polar Pca2₁ phase of HfO2 with 6.25 cat.% Ba and 12.5 cat.% Ta, zero pressure, one Hf26Ta4Ba2O64 SQS / r²SCAN+rVV10 / Born effective charge Z* of Ta (average): 6.18 e / Born effective charge Z* of Hf (average): 5.25 e / Born effective charge Z* of Ba (average): 2.87 e / Born effective charge Z* of O (average): -2.61 e